DFT results

With r2SCAN, we obtain for InSc₅ in #65 an average volume per atom of 23.9 Å^3/atom. Calculations on V₂TlS₄ in #44 with r2SCAN yield a principal EFG component Vzz at the Tl site of -9.71 ×10²¹ V/m², an asymmetry parameter η of the Tl EFG tensor of 0.47, a principal EFG component Vzz at the V site of 5.05 ×10²¹ V/m², an asymmetry parameter η of the V EFG tensor of 0.96, a size of the V NMR quadrupolar coupling CQ of 6.35 MHz and a frequency of the uppermost V NQR line of 1.23 MHz. Calculations on ZrPd9Sn2 in P4/mmm with r2SCAN yield a DOS at the Fermi level of 0.21 per eV per atom. Calculations on VNi14Ge in P4/mmm with r2SCAN yield a bare plasma frequency ωpl of 2.85 eV, an RMS Fermi velocity of 1.63 ×10⁵ m/s, a ρλ of 13.3 ×10⁻¹⁶ Ω m², an ωp,min of 2.55 eV, a maximum plasma frequency of 2.99 eV and a ρλ along the most favorable axis of 12.6 ×10⁻¹⁶ Ω m². Calculations on RuCo₃Zr₄ in #47 with r2SCAN yield a magnetic moment of 0.39 μ_B/atom. Calculations on C₁₄H₁₅IO₄S in #2 with r2SCAN+rVV10 yield a 2p-projected electron count per C site in the occupied bands of 2.8, an occupied C 2p band center relative to the valence band maximum of -5.06 eV, a 1s-projected electron count per H site in the occupied bands of 0.7, an occupied H 1s band center relative to the valence band maximum of -5.32 eV, a 2p-projected electron count per O site in the occupied bands of 4.5 and an occupied O 2p band center relative to the valence band maximum of -4.16 eV. Calculations on CuPSe3 in C2/m with r2SCAN+rVV10 shifted to the HSE06 gap yield a theoretical energy difference ΔE (absorption onset minus band gap) of 0.11 eV, an optical absorption edge at 10 μm⁻¹ (direct transitions only) of 1.04 eV, a coefficient of direct absorption for 589 nm light of 30 per μm and an ideal solar cell efficiency for a 0.5 μm thick absorber with direct absorption only of 26.7 %. With r2SCAN, we obtain for TaPt2Cu2 in C2/m a compression modulus of 230 GPa. With r2SCAN, we obtain for V2FeB2 in Immm a mean Bader charge on vanadium atoms of 1.14 e, a mean Bader charge on iron atoms of -0.21 e and a mean Bader charge on boron atoms of -1.04 e. Calculations on Ga₇IrCa₂ in #115 with r2SCAN yield a theoretical E_gap with SO coupling of 0.00 eV. Calculations on CsICl₃ in #139 with r2SCAN+rVV10 yield a formation energy per atom of -1.12 eV/atom. With r2SCAN, we obtain for Pt₃ScSr₂Ge₄ in #115 an average volume per atom of 20.5 Å^3/atom. Calculations on C₉H₇BrCuN₃O₂ in #2 with r2SCAN+rVV10 yield an E above hull of 228 meV per atom, a cohesive energy of 5.05 eV/atom and a density ρ of 2.36 g cm⁻³. Calculations on LiRaYO3 in Cmcm with r2SCAN yield an electron effective mass me* along the a direction of 0.28 m_e, an electron effective mass me* along the b direction of 0.79 m_e and a c-axis electron effective mass of 1.1 m_e. Calculations on BaRhGe in P21/c with r2SCAN yield an Im ε_inter at ħω = 0.5 eV of 33, an Im ε_inter at ħω = 0.75 eV of 27, an Im ε_inter at ħω = 1 eV of 23, an Im ε_inter at ħω = 1.25 eV of 18, an Im ε_inter at ħω = 1.5 eV of 15 and an Im ε_inter at ħω = 2 eV of 11. Calculations on PuSeF in P21/m with r2SCAN yield a magnetic moment of 0.00 μ_B/atom.